Calculated properties

- CH4 adsorbate on a clean amorphous Al2O3 substrate, associative (non-dissociative) adsorption at 0.90 nm⁻²: RPBE-D3//r²SCAN+rVV10 (remark: not checked against measurements; one small patch, and a learned potential made the glass) adsorption energy (negative if bound) -0.22 eV
- Zr(NEtMe)4 adsorbed on fluorinated bixbyite Y2O3(111), with 3.1 bridging F per nm², associative (non-dissociative) adsorption at 0.52 nm⁻²: ωB97M-V//r²SCAN+rVV10 (remark: not checked against measurements) adsorption energy (negative if bound) -2.61 eV
- Si2H6 adsorbed on bare GaAs(110), coverage 0.74 per nm², intact: RPBE-D3//r²SCAN+rVV10 (remark: the same calculation in r2SCAN+rVV10 missed its lab check) adsorption energy (negative if bound) -0.47 eV
- Cl(ads) on Ru(0001) predosed with Cl to 5.9 atoms per nm², simulation cell of 1.02 nm² in the surface plane: RPBE//rev-vdW-DF2 (remark: the same calculation in rev-vdW-DF2 missed its lab check on clean surfaces) adsorption energy (negative if bound) -2.76 eV, change in adsorption energy from the clean surface (positive if weaker) 0.63 eV
- atomic Cl adsorbed on Si-terminated tetragonal WSi2(112) precovered with 9.6 F per nm², 1.24 nm² cell: r²SCAN+rVV10//rev-vdW-DF2 (remark: the same calculation in rev-vdW-DF2 missed its lab check on clean surfaces; the surface itself rearranges; the layer rearranges into a higher form than its reference, and a lower one may exist; may include a further rebuilding of the surface) adsorption energy (negative if bound) -3.33 eV, change in adsorption energy from the clean surface (positive if weaker) 0.60 eV
- PH3 on clean tetragonal SrTiO3(001) with an outermost TiO2 layer, associative (non-dissociative) adsorption at 0.83 nm⁻²: r²SCAN+rVV10 (remark: not checked against measurements; the real surface's reconstruction is left out) adsorption energy (negative if bound) -0.68 eV
- Al(N(CH3)2)3 adsorbed on Al-terminated RuAl(100) precovered with 1.9 dmbd per nm², 1.61 nm² cell, dmbd: 2,3-dimethylbutadiene: rev-vdW-DF2 (remark: this method missed its lab check on clean surfaces) adsorption energy (negative if bound) -0.71 eV
- hexafluoroacetylacetone (enol) adsorbed on Ge(100)-(2×1), with one OH and one H on each dimer, and every OH on the same side of the row, associative (non-dissociative) adsorption at 0.78 nm⁻²: r²SCAN+rVV10 (remark: not checked against measurements; at best metastable, as a reacted form is lower in r2SCAN+rVV10) adsorption energy (negative if bound) -0.70 eV